First-principles data

MgZrNb2O8 (space group C2), neutral Mg-on-Nb antisite (site 1 of 2), supercell size: 24 atoms by optB86b-vdW => net spin magnetic moment per cell 2.999 μ_B, maximum site-projected spin moment 0.566 μ_B
(010) MgRuGa2 surface (space group P21/c), film thickness 7.4 Å by BEEF-vdW => work function 4.56 eV
MgAl2GeN4 (space group I-42m), (100) surface, 4.5 Å film by r2SCAN meta-GGA => surface formation energy 3.72 J m-2
W2IrCo (space group P4/mmm), substitutional Cu on the Co site, 1 out of 8 by r2SCAN meta-GGA => ΔE_sub 0.53 eV
B2 CoAl (space group Pm-3m), Ta substituting for Co, 1 in 16 by SOGGA (remark: doubtful: it includes the strain energy of another functional's geometry) => ΔE_sub 3.17 eV
Sc3HfPd4 (space group R-3m), substitutional Nb on the Hf site, 1 out of 4 by rev-vdW-DF2 => electronic density of states near the Fermi level (within about 0.4 eV) 0.838 states/eV per atom
(110) Y2NiF8 surface (space group C2/m), film thickness 11.0 Å by SOGGA => magnetic moment per atom 0.18 μB/atom
Zr2Ti2TeSe4S3 (space group Pm) by r²SCAN+D3(BJ) => average distance d_avg from S to the 3 nearest atoms 2.501 Å, average distance d_avg from Te to the 3 nearest atoms 2.821 Å
Ti2CoGa (space group P4/mmm) by HSE06 hybrid DFT (remark: doubtful: it includes the strain energy of another functional's geometry) => formation enthalpy -0.25 eV per atom
Y2Ga3Al3 (space group R-3m), (10-11) surface, 10.4 Å film by optB86b-vdW => work function 3.68 eV
FePS (space group P21/c) by DD-RSH-CAM => calculated largest energy gap near the Fermi level 0.610 eV, calculated HOMO-LUMO gap 0.610 eV; vs lab value: band gap 0.25 eV (arsenopyrite type, ceramic, thermal gap, from data above 500 K, resistivity versus temperature)
Ca2Ir4InGe3 (space group P-4m2) by r2SCAN meta-GGA => unit cell dimension a 4.208 Å, lattice constant c 10.55 Å
A-type La2O3, substitutional Cd on the La site, 1 out of 18 by DFT (PBEsol) => unit cell dimension a 3.905 Å, lattice constant c 6.036 Å, average distance from the impurity site to the 7 nearest atoms 2.633 Å, change in average atomic volume -0.143 %
Ca2YCu2 (space group P4/mbm), neutral O interstitial defect, supercell size: 30 atoms by r²SCAN+D3(BJ)-ATM => electronic density of states near the Fermi level (within about 0.4 eV) 0.639 states/eV per atom
SrGaTaO5 (space group C2/c) by HSE06 hybrid DFT => average distance d_avg from Ta to the 6 nearest atoms 1.980 Å
(010) Ti2Ni surface (space group Cmcm), film thickness 8.6 Å by r2SCAN meta-GGA => avg. NN distance rNN 2.492 Å, separation of the film's two opposite outermost atomic planes 8.180 Å, shortest nearest-neighbor distance 2.304 Å